compound & symmetry & system & theory & remark & result \\
\hline
a-InGaO (In:Ga = 3:1) & - & 12 O atoms (those within 4 Å of the defect) at an O vacancy holding one H (charge -1; as H on metal; the missing O was bonded to 3 In and 1 Ga; nearest metals In at 2.1 Å, In at 2.2 Å, Ga at 2.5 Å, In at 2.7 Å and In at 3.6 Å) & r²SCAN & not checked against measurements; a learned potential made the glass; it may ionize in a larger cell; metals trap two of the electrons, and in HSE06 such forms are almost never as stable as charge +1; without the cell's charged background, about 0.2 eV higher per unit of positive charge & average initial-state O 1s core-level binding energy shift relative to the same atoms in the defect-free structure 0.02 eV \\
InGaZnO$_4$ in the amorphous state & - & O atom (bonded to 1 In, 1 Ga and 1 Zn; 3.06 Å from the defect) at an O vacancy with one H 3.5 Å away (charge -1; as H on metal; the missing O was bonded to 3 In and 1 Ga; the metals nearest to the vacant site are In at 1.6 Å, In at 1.8 Å, In at 2.2 Å, Zn at 3.5 Å and Ga at 3.6 Å) & HSE06 on r²SCAN geometries & such values missed their lab check; a learned potential made the glass; metals trap two of the electrons, and in HSE06 such forms are almost never as stable as charge +1; the sign means little, as η is near 1 & ¹⁷O quadrupole coupling constant (C_Q) 5.10 MHz \\
hydroxylated α-cristobalite SiO$_2$(101) (single silanols, 4.9 OH/nm²) & - & band of the O-H stretch of hydrogen-bonded OH bonded to Si (one mode per cell) at the reacting site before the step Al-O-H* + Hf(NMe2)4 → Al-O-Hf(NMe2)3* + HNMe2 (earlier: AlMe3 monomer binds at O-H and loses Me as CH4, then H2O replaces the grafted group's Me with OH, releasing CH4 (twice)), 1.6 nm² supercell & rev-vdW-DF2 & not checked against measurements & IR intensity per cell with the field normal to the surface 260 km/mol \\
interstitial O near the interface of HfO2/SiO2 on Si(001) & - & 0.9 Å into the amorphous HfO2 from interface 2, the first interface of SiO2 with HfO2, bonded to 1 Hf + 1 O + 1 Si at charge 0, bonded to 1 Hf + 2 Si at charge -2, Fermi level at the VBM of Si, against O2 molecules & r²SCAN & one site in one model; the defect moves or rebonds away from this site; its depth differs with its charge; not checked against measurements & formation energy (q = -1) 0.07 eV \\
Ni$_3$Si & #221 & L1_2 phase, under uniaxial tensile stress along [110] & r²SCAN & - & transverse strain along [001] at 1% tensile strain -0.5 %; transverse strain along [001] at 2.5% tensile strain -1.2 % \\
GaN & - & F$_{N}$–Fe$_{Ga}$, charge +2, Cs symmetry, atom: the defect's F, with 1 Fe and 3 Ga as neighbours & RPBE at r²SCAN's lattice & - & Einstein wavenumber ν̃_E in the stiffest direction with the remaining atoms held fixed (supercell of 72 sites, one k-point) 276 1/cm \\
Mo(110)-(2×1) with 0.5 ML of O in threefold hollow sites & - & C atom (in C5HF6O2; bonded to O and 2 C; one of 2 alike) of reacted hexafluoroacetylacetone (enol) (split into C5HF6O2 (on Mo) and H (on O)), adsorbed at an areal density of 0.89/nm² & PBEsol ΔSCF on r²SCAN+rVV10 geometries & not checked against measurements; other products may be lower & core-level C 1s binding-energy shift (relative to C bonded to O and 2 C in gaseous Hhfac, a mean over 2 such atoms, after adding the adsorbate-free surface's work function) -4.27 eV \\
SiH$_3$CH$_3$* dissociation to SiH$_2$CH$_3$* + H* on the (111) face of Si-terminated CoSi$_2$ carrying 5.4 CH$_3$ per nm² & - & 1.12 nm² surface supercell & RPBE//rev-vdW-DF2 & not checked against measurements; the surface itself rearranges & ΔE of reaction with adsorbates at infinite separation -0.75 eV \\
Rh & #225 & Ti$_{Rh}$ center, 108 atoms in the defect-free supercell & r²SCAN & - & q$_{Bader}$(Ti) 1.53 e; minimum Ti-Rh distance 2.68 Å; displacement of Ti from the ideal lattice site 0.00 Å; coordination number of Ti 12; trace of the relaxation volume tensor 1.3 Å3; one-third of the trace of the elastic dipole tensor 2.2 eV \\
rhombohedral Bi$_2$Te$_3$ & #166 & Mo$_{i}$ center & r²SCAN+rVV10 with HSE06 band edges & a lower state may be missing; a further charge may be stable; this method missed its lab check & most positive stable charge 3 e; lowest thermodynamically stable charge state 0.00 e \\
gaseous BMe(NH3) & - & name: ammine(methyl)boron & G0W0@ωB97X-D3(BJ)//ωB97X-D3(BJ) & - & electron binding energy of occupied level 1, numbered downward from the highest with degenerate levels taken together 6.3 eV; electron binding energy of occupied level 2, numbered downward from the highest with degenerate levels taken together 12.1 eV; electron binding energy of occupied level 3, numbered downward from the highest with degenerate levels taken together 13.9 eV; electron binding energy of occupied level 4, numbered downward from the highest with degenerate levels taken together 16.7 eV; electron binding energy of occupied level 5, numbered downward from the highest with degenerate levels taken together 18.8 eV \\
HfO$_4$Zr & #7 & Cr$_{Hf}$ center, polar orthorhombic phase, Hf and Zr in alternate (001) planes, charge -1, spin 3/2, about C1 symmetry, nucleus: Zr with 7 O at 2.04 to 2.27 Å, 3.36 Å from the atom with the most spin & PBEsol on HSE06 geometries & - & atomic spin population (Voronoi partitioning) 0.003 electrons \\